First-principles data

Tin on the indium site (SnIn) in InNa₅S₄ in #11 (1 in 4) was studied in r²SCAN, where its total magnetic moment per cell equals 1 Bohr magnetons and its largest atomic spin magnetic moment equals 0.181 Bohr magnetons.